Crystal & Symmetry & Case & Theory & Remark & Result & observed \\
\hline
SrS & - & (110) film, approximately 8 Å thick & HSE06@PBE & - & computed E$_g$ (direct) 3.206 eV & - \\
CuBa$_2$O$_3$ & No. 71 & neutral oxygen vacancy (next to 2 Cu), 30-atom supercell & PBEsol & - & avg. 1NN radial relaxation around the defect (+ outward, − inward) 0.003 Å; maximum atomic displacement in the host lattice 0.147 Å & - \\
Ta2WNbMo2C3N3 & Cm & - & r²SCAN & - & computed band gap 0.00 eV & - \\
ordered Ge$_{0.5}$Si$_{0.5}$O$_2$ & No. 9 & (010) surface, film 8.9 angstroms in thickness & PBEsol & - & E$_{vac}$ − E$_{VBM}$ 6.91 eV & - \\
Li4PbSe2I2 & P4/mmm & neutral Pb-on-I antisite (8-fold site), 36-atom cell & PBE+D3(BJ) & - & net spin magnetic moment per cell 2.926 μ_B; max. atomic spin moment m$_s$ 1.264 μ_B & - \\
Nb$_4$C$_3$N$_2$ & No. 12 & - & PBEsol & - & V/N 11.6 Å³/atom & - \\
MoP$_2$ & No. 36 & - & revPBE & - & mean density of states in a window of roughly ±0.2 eV centred on E$_F$ 0.166 states/eV per atom & - \\
Y$_2$TeO$_6$ & No. 148 & neutral tellurium self-interstitial, 36-site supercell, all Δμ = 0 relative to the elemental phases & SevenNet-l3i5 (machine-learned potential) & - & defect formation enthalpy ΔH$_f$ 1.82 eV & - \\
fcc Pb & - & (001) surface, film 12.3 angstroms in thickness & PBEsol & - & surface energy γ 0.44 J/m² & Pb (Fm-3m): mean surface energy 0.61 J/m² \\
NiFeB$_2$ & No. 31 & substitutional carbon on the boron site (next to 2 B, 3 Fe and 4 Ni), 1-in-16 replacement & MACE-MPA-0 (machine-learned potential) & - & substitution energy E$_{sub}$ 1.70 eV & - \\
MoSi2-type Ti2Pd & I4/mmm & (100) surface, 7.7 Å film & MEAM (force field) & - & surface energy γ 2.86 J/m² & - \\
FeCu3 & P4/mmm & (110) surface, 5.4 Å film & LDA & doubtful: it includes the strain energy of another functional's geometry & surface energy γ 2.55 J/m² & - \\